Calculated properties

MACE-MPA-0 (machine-learned potential) gives the neutral indium vacancy (V_In) (11-fold site) in In5AgLa (space group P4/mmm) (28-atom cell, chemical potentials of the pure elements) a formation energy of 0.82 eV.
WC predicts that the (101) facet of Cu2BeI4 (space group I-42m) (15.8 Å thick film) has an electron affinity χ of 2.98 eV.
LDA gives a molybdenum substitutional on silicon (Mo_Si) (site 1 of 3) in 6H-SiC (4.17% Mo substitution) (remark: doubtful: the moment doesn't fit the electron count, so bands are partly filled on this k-mesh) a M_tot per cell of 0.939 μB and a largest local spin magnetic moment μ_spin of 0.794 μB.
r2SCAN predicts that the (10-11) facet of AlGa2Ca4 (space group R-3m) (8.7 Å thick film) has a density of states within about 0.2 eV of the Fermi energy of 1.157 states/eV per atom.
TASK gives the (110) facet of AuNaC2 (space group P4/mmm) (7.9 Å thick film) a theoretical direct gap Eg,dir of 2.471 eV.
As measured, ZnS (phase not stated) has a band gap of 3.7 eV (298 K). rVV10 predicts that ZnS (space group C222) has a theoretical energy gap of 1.21 eV.
r2SCAN predicts that La6P5S (space group C2/m) has a density of states within about 0.4 eV of the Fermi energy of 0.201 states/eV per atom.
PBEsol predicts that an iridium substitutional on cobalt (Ir_Co) (next to 5 Co, 2 Nb and 6 Ti) in Co6NbTi5 (space group C2/m) (site fraction 1/12) (remark: doubtful: it relaxed to a cell whose proportions differ from the given one's by over 8%) has a substitution energy E_sub of -0.83 eV.
rigid-ion Morse (force field) gives Zn12Si5GeO24 (space group P1) a ΔH_mix relative to Zn2SiO4 (R-3) and Zn2GeO4 (R-3) of 1.604 meV atom⁻¹.
PBEsol gives a neutral interstitial hydrogen atom (H_i) in Zn2PtY3 (space group P-3m1) (36-atom cell, chemical potentials of the pure elements) a formation energy of -0.25 eV.
PBEsol gives a potassium substitutional on strontium (K_Sr) in Mg4SrGe3 (space group P4/mmm) (site fraction 1/4) a substitution energy E_sub of 1.18 eV.
BEEF-vdW predicts that the (101) facet of SnMg4Sb (space group P4/mmm) (11.8 Å thick film) (remark: doubtful: it includes the strain energy of another functional's geometry) has a specific surface energy of 0.48 J/m².
r2SCAN gives the neutral silicon vacancy (V_Si) (site 2 of 3) in Sn2Si5CGe6 (space group P1) (42-atom cell, chemical potentials of the pure elements) (remark: doubtful) a formation energy of 2.44 eV.
LDA predicts that a gold substitutional on aluminum (Au_Al) in gahnite (Al2ZnO4) (site fraction 1/16) has a M_tot per cell of 2 μB and a largest local spin magnetic moment μ_spin of 0.832 μB.
PBEsol predicts that the (0001) facet of Mo2VTi2 (space group R-3m) (4.5 Å thick film) has a workfunction of 3.63 eV.
r²SCAN+D3(BJ) predicts that Sb substituting for Se (site 2 of 3) in TaWSSe3 (space group P-3m1) (1 in 18) has a substitution energy E_sub of 2.25 eV.
Experiment gives Ba0.5Sr0.5TiO3 (alloy, Pm-3m) an optical gap of 3.2 eV (film, spin-coated at 8000 rpm on Si, annealed at 850 C, Tauc plot from reflectance). HSE06 gives Ti2SrBaO6 (space group Imm2) a theoretical energy gap of 3.46 eV.
r2SCAN predicts that the (001) surface of Cu3Nb2O8 (space group P-1) (11.5 Å film) (remark: not the ground state) has an electron affinity χ of 6.72 eV.
HSE06 predicts that a neutral Ru vacancy (next to 4 Nb and 8 Ru) in TiNbRu6 (space group P4/mmm) (32-atom cell, from the pure elements) (remark: doubtful: it includes the strain energy of another functional's geometry) has a formation energy of 2.31 eV.
B3PW91 predicts that CoBaS2O8 (space group C2/m) has a largest local spin magnetic moment μ_spin of 2.749 μB and a median optical transition energy of 15.77 eV.
r2SCAN predicts that the (001) facet of WZn2O4 (space group C2/c) (8.7 Å thick film) (remark: doubtful: the cells may differ in a second way, such as a distortion that only some of them made, so their differences needn't come from the stated change) has a theoretical direct gap Eg,dir of 2.020 eV.
r²SCAN+SOC gives the (11-20) facet of Mo3TaTi2 (space group P3m1) (4.5 Å thick film) (remark: doubtful: it includes the strain energy of another functional's geometry) a specific surface energy of 2.60 J/m².
r²SCAN+rVV10 gives Y2GeO5 (space group C2/c) an E_f of -3.23 eV per atom.
r2SCAN predicts that the (11-20) surface of CoCu3 (space group P-6m2) (6.2 Å film) has a magnetic moment of 0.47 μB/atom.